{"formula": "NH2/NH-terminated β-Si3N4(0001) (6.0 NH2 nm⁻², 6.0 NH nm⁻²)", "case": "band of the symmetric N-H stretch of NH2 bonded to Si (one mode per cell) at the reacting site after the step N-H* + HfI4 → N-HfI3* + HI, 1.5 nm² per periodic cell", "xc": "DFT (PBEsol)", "remark": "not checked against measurements; the product may have lower forms; rough, from few k-points", "integrated IR absorption intensity per cell, summed over both in-plane polarisations [km/mol]": 38}
{"formula": "α-cristobalite SiO2(101) surface with 4.9 single silanol groups per nm²", "case": "band of the O-H stretch of hydrogen-bonded OH bonded to Si (the higher in wavenumber of 2 such; one mode per cell) at the reacting site after the step O-H* + SiMe3(NC4H8) → O-SiMe2(NC4H8)* + CH4, 1.6 nm² per periodic cell", "xc": "DFT (PBEsol)", "remark": "not checked against measurements; the product may have lower forms", "infrared intensity per cell for polarization perpendicular to the surface [km/mol]": 1.0}
{"formula": "Si(100)-(2×1), with one H on each dimer atom", "case": "band of the antisymmetric deformation of CH3 bonded to Al (4 modes per cell) at the reacting site after the step Si-H* + AlMe3 → Si-AlMe2* + CH4, 1.2 nm² cell", "xc": "r²SCAN+rVV10", "remark": "not checked against measurements; the product may have lower forms", "infrared intensity per cell for polarization perpendicular to the surface [km/mol]": 4.1}
{"formula": "amorphous InGaZnO4 with 6.9 OH per nm²", "case": "band of the bend of OH bonded to Ga and In (the lower in wavenumber of 2 such; one mode per cell) at the reacting site after the step O-H* + TiCl4 → O-TiCl3* + HCl, 1.2 nm² cell", "xc": "DFT (PBEsol)", "remark": "not checked against measurements; one small patch, and a learned potential made the glass; the product may have lower forms; rough, from few k-points", "integrated IR absorption intensity per cell, summed over both in-plane polarisations [km/mol]": 92}